crystal & symmetry & system & method & result \\
\hline
Au$_{2}$Se$_{2}$BrCl & P1 & - & HSE06+D3(BJ) & theoretical band gap 1.08 eV \\
SnZnKRb & P2$_{1}$/m & (001) in-plane biaxial strain of +1.2% & r2SCAN & lowest optical phonon at the zone centre (negative if imaginary) 42.73 cm⁻¹ \\